Within LDA, Mo2CSi (space group P-6m2) is found to have a formation energy from the elements of -0.17 eV atom⁻¹.